{"compound": "amorphous In-Ga-Zn oxide (In:Ga:Zn = 1:1:2)", "system": "H atom (neighbours Zn at 1.70 Å (which has 4 O), Ga at 1.96 Å (4 O); nearest O at 2.15 and 2.32 Å) at interstitial H (charge 0; as H on metal; nearest metals Zn at 1.7 Å, Ga at 2.0 Å, Zn at 2.3 Å, Ga at 2.5 Å and Ga at 3.4 Å)", "method": "DFT-r2SCAN", "remark": "a learned potential made the glass; the structure isn't a minimum in HSE06; this form is never the stable one in HSE06", "integrated s spin density within the atom's PAW sphere [electrons]": 0.196}
{"compound": "Ge", "system": "H_Ge center, 1E20 defects/cm3 of charge -3, H shifted off its lattice site (interstitial-like, adjacent vacancy), phonon scattering by carriers not included", "method": "PBEsol (partly with r2SCAN force constants) + T-matrix and Boltzmann transport", "remark": "the same calculation in r2SCAN missed its lab check on dopants that give free carriers; rough, as its electronic state depends on the k-points; the host's gap nearly or wholly closes in this functional; rough, as an atom is too loosely held to be harmonic; sensitive to a small gap between the defect's levels", "average inverse relaxation time for phonon-defect scattering at 0.5 THz [ns⁻¹]": 1.7, "average inverse relaxation time for phonon-defect scattering at 1 THz [ns⁻¹]": 140, "average inverse relaxation time for phonon-defect scattering at 1.5 THz [ns⁻¹]": 170, "average inverse relaxation time for phonon-defect scattering at 2 THz [ns⁻¹]": 110, "average inverse relaxation time for phonon-defect scattering at 3 THz [ns⁻¹]": 83, "average inverse relaxation time for phonon-defect scattering at 4 THz [ns⁻¹]": 160}
{"compound": "isolated Ru adatom on Ta(110) with 25% Ni in the top layer", "method": "DFT-PBEsol", "remark": "the added element's arrangement is assumed", "energy change upon incorporation by exchange with a surface atom [eV]": -0.615}
{"compound": "conversion of surface-bound Al(CH3)2 and MoO2Cl2 into surface-bound Al(CH3)2Cl and MoO2Cl on Mo(110)", "method": "harmonic transition-state theory on r2SCAN+rVV10//rev-vdW-DF2", "remark": "the same calculation in rev-vdW-DF2 missed its lab check on barriers; only an estimate, as no saddle converged", "base-10 logarithm of the per-site forward rate constant in s⁻¹ at 200 °C and unit coverages": 8.2, "base-10 logarithm of the per-site forward rate constant in s⁻¹ at 300 °C and unit coverages": 8.9, "base-10 logarithm of the per-site forward rate constant in s⁻¹ at 400 °C and unit coverages": 9.4, "log10 of the site-normalized backward rate constant in s⁻¹ at unit coverages, 300 °C": 9.6}
{"compound": "gaseous TaCl2(OEt)", "system": "name: dichloro(ethoxo)tantalum", "method": "ωB97M-V//ωB97X-D3(BJ)", "remark": "not checked against measurements; spin-contaminated", "ionisation energy (vertical) [eV]": 7.02, "IP_ad [eV]": 6.89, "EA (vertical) [eV]": 0.46, "EA_adiab [eV]": 0.73}
{"compound": "nitrogen substituting for oxygen in amorphous indium gallium zinc oxide (In:Ga:Zn = 2:3:1)", "system": "in place of O that had bonds to Ga (1.86 Å), Zn (2.05 Å) and In (2.10 and 2.30 Å), n-type limit (E_F at CBM), ½N2 and ½O2 reservoirs", "method": "DFT-HSE06", "remark": "a learned potential made the glass; not checked against measurements, and a related check on crystals missed; one site in one model", "formation energy at charge +1 [eV]": 5.29, "formation energy at charge -1 [eV]": 3.71}
{"compound": "bare amorphous InGaZnO4", "system": "surface Ga atom (bonded to 4 O, and to F of the adsorbate; 0.9 Å below the adsorbate-free surface's top heavy atom) beside reacted XeF2 (split into Xe (on Zn) and 2 × F (on Ga)), coverage 0.86 per nm²", "method": "r2SCAN on r2SCAN+rVV10 geometries", "remark": "one small patch, and a learned potential made the glass; other products may be lower", "ground-state Bader charge of Ga [e]": 2.00, "Bader charge of Ga with the core hole (hole charge included) [e]": 2.42}
{"compound": "a 5-layer stack of WS2 in AbA BaB AcA BaB AbA stacking", "system": "sites lettered from the bottom, anions in capitals", "method": "optB86b-vdW", "remark": "not checked against measurements", "average electrostatic potential at the atoms of layer 2 relative to those of layer 1 (layers numbered from the bottom) [mV]": 7.3, "average electrostatic potential at the atoms of layer 3 relative to those of layer 2 (layers numbered from the bottom) [mV]": -56.0, "average electrostatic potential at the atoms of layer 4 relative to those of layer 3 (layers numbered from the bottom) [mV]": 56.0, "average electrostatic potential at the atoms of layer 5 relative to those of layer 4 (layers numbered from the bottom) [mV]": -7.3}
{"compound": "tausonite (O3SrTi)", "system": "Na_i center", "method": "DD-RSH-CAM + a hydrogenic model with r2SCAN's band mass", "remark": "a lower state may be missing; this method missed its lab check", "(+1/0) CTL above the VBM [eV]": 4.27, "(+1/0) CTL below the CBM [eV]": 0.00}
{"compound": "BeHfSi", "space_group": "P6_3/mmc", "system": "r2SCAN-optimized geometry", "method": "DFT-PBEsol", "average carrier speed at the Fermi level [×10⁵ m/s]": 6.07}
{"compound": "unsupported (101) nanosheet comprising 5 cationic layers of t-ZrO2 (P42/nmc)", "system": "bare slab, Miller indices for a 3.6 × 3.6 × 5.2 Å cell", "method": "r2SCAN on r2SCAN+rVV10 geometries", "remark": "not checked against measurements", "surface formation energy (mean of both faces) [J/m2]": 1.2, "relative energy ΔE referenced to monoclinic P21/c bulk [meV per cation]": 431.3, "E_rel of the parent crystal (reference: bulk monoclinic P21/c) [meV per cation]": 79.8, "absolute value of the vacuum-level discontinuity across the film [eV]": 0.00}
{"compound": "amorphous HfO2 with 6.7 OH groups/nm²", "system": "O atom (in ClMoO2; bonded to Mo, and to Hf of the surface) of the adsorbed product of the step O-H* + MoO2Cl2 → O-MoO2Cl* + HCl, surface concentration Γ = 0.84 nm⁻²", "method": "PBEsol ΔSCF on r2SCAN+rVV10 geometries", "remark": "its lab check passed, but had no case like this; one small patch, and a learned potential made the glass; the product may have lower forms", "O 1s XPS binding energy referred to the vacuum level of the surface before adsorption and calibrated to a single measured peak [eV]": 535.11, "XPS chemical shift of O 1s from the substrate component [eV]": 0.60}
{"compound": "CH3CH2C on Al-terminated Al3Ta(110)", "method": "rev-vdW-DF2", "remark": "this method missed its lab check", "formation energy relative to CH4(g) and H2(g) [eV]": 2.56}
{"compound": "homogeneous gas reaction VOCl3 + H2 → VH(OH)Cl3 (addition route)", "method": "r2SCAN-D4//ωB97X-D3(BJ)", "remark": "not checked against measurements", "ΔH of reaction at 298 K [kJ/mol]": 117.5}
{"compound": "bare β-Si3N4(0001)", "system": "O atom (bonded to H and C) of intact adsorbed acetic acid, coverage 0.67 per nm²", "method": "HSE06 ΔSCF on r2SCAN+rVV10 geometries", "remark": "not checked against measurements; the surface is metastable, as it has a lower form; at best metastable, as a reacted form is lower", "O 1s core-level shift with respect to the O atom bound to H and C in gaseous AcOH [eV]": -2.15}
{"compound": "InMe3 adsorbed on hydroxylated rutile SnO2(110), with 4.7 terminal OH and 4.7 bridging OH per nm²", "system": "associative (non-dissociative) adsorption at 0.78 nm⁻²", "method": "ωB97M-V//r2SCAN+rVV10", "remark": "not checked against measurements; depends on the slab's thickness; at best metastable, as a reacted form is lower in r2SCAN+rVV10", "electronic adsorption energy ΔE_ads, exothermic negative [eV]": -0.89}
{"compound": "amorphous Al2O3 with 7.2 OH/nm²", "system": "bis(tert-butylimido)bis(dimethylamido)molybdenum adsorbed on a full inhibitor layer of butylphosphonic acid (bound by BuPO3H2 + OH* → PC4H10O3* + H2O; 5.4 per nm²), less one molecule per cell,, 1.11 nm² of surface per supercell", "method": "r2SCAN+rVV10", "remark": "not checked against measurements; crowded by its periodic images; one patch of a glass that a learned potential made; the reference layer relaxed to a lower form; the slab has a lower form", "molecular E_ads, negative for exothermic adsorption [eV]": -0.92}
{"compound": "RuAl as a non-crystalline solid", "system": "melt-quench model", "method": "r2SCAN on PBEsol geometries", "remark": "one sample is partly crystalline; a learned potential made the glass", "D(E_F) [states/(eV atom)]": 0.62, "energy above the Pm-3m crystal [eV/atom]": 0.360}
{"compound": "wurtzite GaN doped with 33.3% Lu on the cation sites", "system": "(0001) film, ε_xx = ε_yy = -2%, single SQS cell (Ga32Lu16N48), single ferroelectric domain", "method": "DFT-r2SCAN", "remark": "the same calculation in r2SCAN+rVV10 missed its lab check", "piezoelectric charge constant d33,f of a clamped film, perpendicular to the film plane [pm/V]": 4.10}
{"compound": "gas-phase reaction HfF4(NMe3) → HfF4 + NMe3", "method": "a collision-limit estimate on PBE0-D3(BJ)", "remark": "not checked against measurements", "common logarithm of an upper bound on the high-pressure-limit rate constant in s⁻¹ at 200 °C": 6.5, "common logarithm of an upper bound on the high-pressure-limit rate constant in s⁻¹ at 300 °C": 8.6, "common logarithm of an upper bound on the high-pressure-limit rate constant in s⁻¹ at 400 °C": 10.0}
{"compound": "Li3Tl", "space_group": "Fm-3m", "method": "DFT-PBEsol", "lattice parameter a [Å]": 6.588, "measured": "a = 6.671 Å (Fe3Al type (D0_3))"}
{"compound": "amorphous SiO2 with 4.1 OH per nm²", "system": "band of the skeletal bend at CH bonded to two C and Hf (mixed with the bend of CH bonded to two C and Hf; skeletal bend at Hf bonded to five C, N and two O; 2 modes per cell) at the reacting site after the step O-H* + O-Hf(C5H5)(NMe2)2* → (O)2Hf(C5H5)(NMe2)* + HNMe2 (earlier: HfCp(NMe2)3 binds at O-H and loses NMe2 as HNMe2), 1.5 nm² cell", "method": "r2SCAN+rVV10", "remark": "such values missed their lab check in r2SCAN+rVV10; one small patch, and a learned potential made the glass; the product may have lower forms", "intensity-weighted harmonic frequency ΣI_iω_i/ΣI_i [1/cm]": 860}
{"compound": "N + Lu system (two neutral atoms in free space)", "system": "lowest state found, impact parameter b = 0, vs. E_cm", "method": "scalar-relativistic LDA", "remark": "not checked against measurements", "distance of closest approach at 1 eV [Å]": 1.358, "distance of closest approach at 3 eV [Å]": 1.310, "distance of closest approach at 10 eV [Å]": 1.197, "distance of closest approach at 30 eV [Å]": 1.039, "distance of closest approach at 100 eV [Å]": 0.839, "distance of closest approach at 300 eV [Å]": 0.651}
{"compound": "bare (110) face of tungsten", "system": "reaction Hf(NEtMe)4 → C12H31HfN4* + H* (by C-H scission; Hf(NEtMe)4 = tetrakis(ethylmethylamido)hafnium) at a full inhibitor layer of 3-hexyne (bound by hexyne → C6H9* + ½ H2; 3.4 per nm²), less one molecule per cell,, surface cell area 1.48 nm², p = 10 Pa", "method": "transition-state theory on optB88-vdW//r2SCAN+rVV10", "remark": "not checked against measurements; with estimated vibrations", "Arrhenius activation energy referenced to the adsorbed state at 250 °C [eV]": 0.71, "log10 of the surface reaction rate constant relative to the adsorbed state, k in s⁻¹, T = 250 °C": 2.6, "log10 of the backward rate constant (s⁻¹) at 250 °C": 1.1, "log10 of the probability of reaction per gas-surface collision at 250 °C": -7.1}